Computed values

With HSE, we obtain for a Zr atom (bonded to 6 O at 2.01 to 2.15 Å; bonded to the added O; 3.7 Å into the amorphous ZrO2 from the SiO2/ZrO2 interface nearest the channel's lower face) at interstitial O (charge -2; 3.2 Å into the amorphous ZrO2 from the SiO2/ZrO2 interface nearest the channel's lower face) in a stack of ZrO2/SiO2 bilayer on (001) silicon (remark: one small model of the interface; includes a wider rearrangement of the stack) an intrinsic-atomic-orbital (IAO) charge of Zr (ground state) of 1.57 e.